Simulation summary

Compound  Symmetry  Case  Theory  Core-level binding energy referenced to the VBM [eV]
SrTiO3  Imma  O 1s core level  HSE06  526.36